* monoclinic HfO2, Al_i defect, in the lowest form on its migration path: DFT-HSE06 (remark: not checked against measurements) relaxation volume in charge state +3 with the Fermi level at the valence band maximum 7.5 Å³, relaxation volume of the defect with charge +3, electron chemical potential at the CBM 7.7 Å³